Computed values

* Ni3CoRu6 (space group P4mm, No. 99), ε_biax = -3.6% in the (001) plane, all other strains zero: PET-OMat-S (machine-learned potential) energy difference ΔE with respect to the unstrained lattice 64.93 meV/atom, average in-plane normal stress (+ tensile, − compressive) -25.34 GPa
* Sc2Ga4AlInO12 (space group C2), -2% uniaxial strain along [100]: PET-OMat-S (machine-learned potential) energy difference ΔE with respect to the unstrained lattice 2.374 meV/atom, applied uniaxial stress (σ > 0 for tension) -3.237 GPa
* CaCd3O4 (space group Cmmm, No. 65), ε_biax = +1% in the (001) plane, all other strains zero: PET-MAD-S 1.6 (machine-learned potential) energy difference ΔE with respect to the unstrained lattice 2.416 meV/atom, average in-plane normal stress (+ tensile, − compressive) 2.869 GPa
* ZrNbSi2Bi2 (space group P4mm, No. 99), under uniaxial strain of +1.2% in the [001] direction: PET-MAD-S 1.6 (machine-learned potential) energy difference ΔE with respect to the unstrained lattice 0.633 meV/atom, applied uniaxial stress (σ > 0 for tension) 0.742 GPa
* Rh3Co2Ru3 (space group Pmm2, No. 25), +3% shear, axes [010] and [001]: PET-OMat-S (machine-learned potential) energy difference ΔE with respect to the unstrained lattice 3.656 meV/atom, τ 2.932 GPa
* XeF4 (space group I4/m), +3% shear strain between [001] and [110]: PET-MAD-S 1.6+D3(BJ) (machine-learned potential) energy difference ΔE with respect to the unstrained lattice -0.054 meV/atom, τ 0.033 GPa
* BaVAs2O8 (space group C2/m), -0.5% biaxial strain in the (001) plane: CHGNet 0.3.0 (machine-learned potential) energy difference ΔE with respect to the unstrained lattice 0.200 meV/atom, average in-plane normal stress (+ tensile, − compressive) -0.423 GPa
* SnSiO4 (space group Cc, No. 9), +3% shear, axes [001] and [010]: rigid-ion Morse (force field) (remark: doubtful: it relaxed to a cell whose proportions differ from the given one's by over 8%) energy difference ΔE with respect to the unstrained lattice -0.329 meV/atom, τ -0.182 GPa